Calculated properties

crystal & symmetry & system & method & remark & result & expt. \\
\hline
β1-NiZn(110) & - & 3.8 Å thick film & DFT-PBEsol & - & mean NN distance 2.419 Å; height difference between the highest and lowest nuclei in the film 2.230 Å; min. internuclear distance 2.387 Å & - \\
TiPdSi2(100) & Pmn21 & 7.8 Å thick film & DFT (LDA) & doubtful: it includes the strain energy of another functional's geometry & surface energy σ 1.53 J/m² & - \\
ScInAlN3(11-20) & P3m1 & 6.2 Å thick film & DFT-PBEsol & - & calculated band gap 0.33 eV & - \\
ordered HfS0.5Se1.5 & P3m1 & As atom occupying a S lattice site (As_S), 1 of 4 replaced & PET-OMat-S+D3(BJ) (machine-learned potential) & - & energy of substitution 2.63 eV & - \\
ordered W0.5Mo0.5S0.5Te1.5 & P3m1 & Cl atom occupying a S lattice site (Cl_S), (0001) biaxial strain ε_∥ = +2.4% (ordered-cell indexing), 1 of 4 sublattice sites & DFT (r2SCAN) & - & calculated largest eigenvalue gap in the neighborhood of the Fermi level 0.250 eV; calculated energy gap between occupied and unoccupied states 0.250 eV & - \\
ordered Ga0.75Al0.25P0.5As0.5 & Cm & - & DFT-PBEsol & - & formation enthalpy -0.38 eV per atom & - \\
chromium disilicide(110) & I4/mmm & 4.3 Å thick film & SevenNet-l3i5 (machine-learned potential) & - & surface energy σ 1.71 J/m² & - \\
ordered InSe0.5S0.5 & - & Cl atom occupying a Se lattice site (Cl_Se) in a sheet, 1 of 9 replaced & DFT-PBEsol & doubtful: it includes the strain energy of another functional's geometry & energy of substitution 0.42 eV & - \\
silver monoiodide & I-4m2 & Se atom occupying an I lattice site (Se_I), doped at 1 in 16, biaxially strained by +3% in the (001) plane & hybrid DFT (HSE06) & doubtful & total spin magnetic moment of the cell 1 Bohr magnetons & - \\
caesium hafnium chloride(111) & Fm-3m & 11.9 Å thick film & optB88-vdW & - & electron affinity 2.72 eV & - \\
BaLa2HfO6(001) & P21/c & 4.4 Å thick film & DFT-PBEsol & - & mean NN distance 2.160 Å; height difference between the highest and lowest nuclei in the film 3.658 Å; min. internuclear distance 2.107 Å & - \\
SiO2 & Cc & (010) surface, 13.1 Å film & DFT (r2SCAN) & - & calculated band gap 2.32 eV & bulk SiO2 (α-quartz, P3121): band gap = 8.9 eV \\